{"formula": "MoReS2Se2", "case": "free-standing 2D crystal, in-plane strain: +0.75%, biaxial", "xc": "GGA-PBEsol", "average nearest-neighbor distance [Å]": 2.421, "z_max − z_min of the atomic positions [Å]": 3.408, "shortest Se–neighbor distance in the first coordination shell [Å]": 2.499, "distance from selenium to the furthest atom in its first coordination sphere [Å]": 2.572}